First-principles data

BEEF-vdW predicts that a (010)-oriented surface of TiMo3 (Immm, orthorhombic) (t_film = 8.8 Å) has an average DOS within approximately ±0.2 eV of the Fermi level of 1.041 states/eV per atom.

DFT (LDA) gives ZrSnS3Se (Cm, monoclinic) an average DOS within approximately ±0.2 eV of the Fermi level of 0.201 states/eV per atom.

r2SCAN+SOC gives a (0001)-oriented surface of Mg4PdAu2 (R-3m, rhombohedral) (t_film = 7.3 Å) a vacuum work function of 3.42 eV.

DFT-r2SCAN predicts that a neutral Al interstitial in CoPt2Al4 (R-3m) (28-atom cell) has a largest displacement of a host atom of 0.145 Å.

DFT-HSE06 predicts that a (110)-oriented surface of Hf2FePtSb2 (I-42d, tetragonal) (t_film = 10.9 Å) (remark: doubtful: it includes the strain energy of another functional's geometry) has a γ_surf of 1.78 J m⁻².

HISS gives a (11-20)-oriented surface of Ti2N (P-31m, trigonal) (t_film = 10.2 Å) (remark: doubtful: it includes the strain energy of another functional's geometry) a γ_surf of 2.77 J m⁻².

MACE-MPA-0 (machine-learned potential) gives LaAuZn2 (Cmcm) a lowest zone-centre optic mode frequency (negative when imaginary) of 50.07 cm⁻¹.

DFT-r2SCAN gives Sb substituting for Se (14-fold site) in La4N2Se3 (C2/c) (1 in 12) a substitution energy E_sub of 3.51 eV.